compound & case & theory & remark & O Bader charge (ground state) [e] \\
\hline
amorphous Al2O3 with a surface OH density of 7.2 nm⁻² & O atom (bonded to Mo) of intact adsorbed MoOCl4, surface coverage 0.90 nm⁻² & r²SCAN on r²SCAN+rVV10 geometries & one small patch, and a learned potential made the glass; the surface is metastable, as it has a lower form & -0.65 \\